First-principles data

formula  case  functional  remark  result
electron ionization of gaseous Sn(SH)3 with neutral loss of Sn(SH)2 to leave SH⁺ and 2 free electrons  -  CCSD(T)//ωB97X-D3(BJ)  not checked against measurements  thermodynamic threshold (T = 0 K) 11.54 eV
clean Mo(110)  reaction MoCl5 → MoCl4* + Cl* at a full inhibitor layer of hexafluoroacetylacetone (enol) (bound by Hhfac → C5HO2F6* + ½ H2; 2.6 per nm²), cell footprint 1.54 nm², gas pressure set to 10 Pa  transition-state theory on rev-vdW-DF2//r²SCAN+rVV10  not checked against measurements; from a constrained structure, not a true saddle; the top may be a constrained point on the way into the layer; with estimated vibrations  kB T² d ln k/dT for the reaction from the adsorbed state at 400 °C 1.03 eV; common logarithm of the forward reaction rate coefficient (per second, from the adsorbed state) at 400 °C 4.5; log10 of the site-normalised forward rate (s⁻¹) at 400 °C, reverse step neglected -6.2
amorphous InGaZnO4 with a low mass density of 4.75 g cm⁻³  O atom (neighbours Ga at 1.82 Å (which has 4 O), Zn at 1.88 Å (3 O), In at 2.54 Å (4 O); 3.37 Å from the defect) at an O vacancy (charge 0; the missing O was bonded to 2 In and 1 Ga; nearest metals In at 1.5 Å, Ga at 1.9 Å, Zn at 3.0 Å, In at 3.1 Å and Ga at 3.4 Å)  LAK ΔSCF on r²SCAN geometries  not checked against measurements; a learned potential made the glass; includes a lasting rearrangement of the glass  O 1s chemical shift in binding energy, referenced to the average of all O sites in the defect-free film -0.48 eV
low quartz (silica)  substitutional aluminum impurity at the silicon site, charge 0, spin 1/2, about C1 symmetry, nucleus: O with 1 Si at 1.67 Å and 1 Al at 1.83 Å, with the most spin  PBEsol on HSE06 geometries  HSE06, which gave the structure, may spread the hole too far  a_iso(¹⁷O) -16.1 MHz; ¹⁷O axial hyperfine parameter b with A∥ = a + 2b -67.4 MHz; ¹⁷O quadrupolar coupling constant CQ -5.82 MHz; site spin magnetisation (Voronoi-cell integration) 0.450 electrons
CaF2-type cobalt disilicide  interstitial helium diffusion, path: the lowest for long-range travel  DFT (r2SCAN)  not checked against measurements  migration barrier 3.20 eV; activation volume for migration (positive when the barrier increases with pressure) 7.2 Å3; strain derivative of the migration barrier for biaxial strain in the (001) plane (tensile positive), minimum over orientations -82 meV/%; rate of change of the diffusion barrier with equibiaxial tensile strain in the (001) plane, highest value over orientations -65 meV/%; min. dE_m/dε over orientations (uniaxial stress ∥ [100], tensile ε > 0) -26 meV/%; highest change in migration barrier per unit tensile strain over all orientations, uniaxial stress along [100] -15 meV/%
clean Ru(0001)  ordered monolayer of the carboxylic acid C5H10O2 (R-COOH → RCOO* + ½ H2, R = butyl), coverage 3.97 molecules nm⁻², 1 per surface cell  BEEF-vdW on rev-vdW-DF2 geometries  this kind of calculation missed its lab check; such changes were mostly too negative  work function difference (coated minus uncoated) -1.46 eV
C vacancy with N in place of Si beside it near the interface of SiO2 on the polar faces of 4H-SiC  3.8 Å inside 4H-SiC from interface 1, SiO2/4H-SiC on the (0001) Si face  HISS  one site in one model; shallow levels aren't counted; the defect moves or rebonds away from this site; includes a wider rearrangement of the stack; a broken-symmetry spin state  stable charge state in the p-type limit (EF at the top of the 4H-SiC valence band) 0.00 e; stable charge state at the CBM of 4H-SiC -3 e
Hf0.5Zr0.5O2, tetragonal, S.G. P42/nmc, 9.38% of cation sites occupied by Si  zero external stress, random alloy modelled by one Zr15Hf14Si3O64 SQS  r²SCAN+rVV10  the tetragonal cell is distorted, and is tetragonal only on average  O effective coordination number 2.8; mean bond length at O sites 2.040 Å